Relaxed structures from a DFT study of the aqueous cleavage of the Zr-O bond of Zr(OH)3-OZr(OH)3 (a cluster model of ZrO2) by acid hydrolysis with H3O⁺; no further explicit waters, hydrolysis

They can include metastable forms and fragments. Learned potentials proposed many of the starting structures.

The reactants' complex (9 H, 8 O and 2 Zr atoms, charge +1, singlet), relaxed in B3LYP-D4 in a continuum of water:
19
pbc="F F F"
O -2.117 2.641 -1.509
Zr -1.861 1.007 -0.433
O -3.334 -0.309 -0.69
O -1.672 1.398 1.549
O -0.155 0.102 -0.771
Zr 1.344 -0.735 0.193
O 1.675 -1.864 -1.75
O 1.34 -2.489 1.113
O 3.151 0.068 0.199
O 0.651 0.323 2.016
H -1.535 3.105 -2.128
H -4.151 -0.165 -1.189
H -1.879 2.249 1.965
H 2.438 -2.461 -1.835
H 0.591 -3.097 1.202
H 3.403 0.91 -0.21
H -0.256 0.773 1.975
H 0.764 -0.07 2.896
H 1.601 -1.386 -2.593

The products' complex (9 H, 8 O and 2 Zr atoms, charge +1, singlet), relaxed in B3LYP-D4 in a continuum of water:
19
pbc="F F F"
O 0.154 0.047 -2.237
Zr -1.225 -1.032 -1.359
O -2.389 0.229 -0.327
O -2.225 -2.14 -2.642
O -0.26 -2.14 0.049
Zr 1.146 1.255 1.235
O 1.462 -0.86 1.363
O 1.639 1.738 -0.621
O -0.766 1.503 1.422
O 2.146 2.27 2.574
H 0.732 0.698 -1.773
H -3.35 0.336 -0.377
H -2.103 -2.247 -3.597
H 1.749 -1.301 2.18
H 2.377 2.284 -0.932
H -1.452 1.123 0.812
H -0.227 -3.108 0.064
H 1.818 2.813 3.308
H 0.777 -1.467 0.86
